DFT results

Formula  System  Theory  Result
aminated monoclinic HfO2(001), with 3.8 bridging NH2 and 3.8 bridging OH per nm², then modified (NH2 replaced by Br: 2.8 per nm²)  recoil ejection of Br from the surface, one trajectory with 5.984 eV imparted along the outward normal to Br lying 0.15 Å below the uppermost atom and held to the surface by 2 Br-Hf bonds, 1.06 nm² surface cell at 0 K  r2SCAN molecular dynamics  change in potential energy ΔU at t = 14.8 fs 0.56 eV; change in potential energy ΔU at t = 28.3 fs 1.25 eV; change in potential energy ΔU at t = 43.3 fs 1.82 eV; change in potential energy ΔU at t = 61.3 fs 2.34 eV; change in potential energy ΔU at t = 79.3 fs 2.82 eV; change in potential energy ΔU at t = 98.8 fs 3.29 eV
initially bare Cu(110), then modified (added S: 8.4 per nm²)  recoil ejection of S from the surface, kick along the outward normal to the S atom, which has 4 S-Cu bonds to the surface and is outermost, 0.72 nm² cell at 0 K, one trajectory after a recoil of 6.292 eV  r2SCAN molecular dynamics  change in potential energy ΔU at t = 8.74 fs 0.61 eV; change in potential energy ΔU at t = 18.4 fs 1.76 eV; change in potential energy ΔU at t = 27.53 fs 2.67 eV; change in potential energy ΔU at t = 40.1 fs 3.35 eV; change in potential energy ΔU at t = 54.72 fs 3.91 eV; change in potential energy ΔU at t = 75.26 fs 4.39 eV